| crystal | symmetry | case | method | remark | formation enthalpy [eV/atom] |
|---|---|---|---|---|---|
| BaMg6Ag2 | P4/mmm | - | LDA | doubtful: it includes the strain energy of another functional's geometry | -0.11 |
| Sb₆S₄Te₅ | C2/m | two-dimensional structure, 1 layer | MS-B86bl | doubtful: it includes the strain energy of another functional's geometry | -0.10 |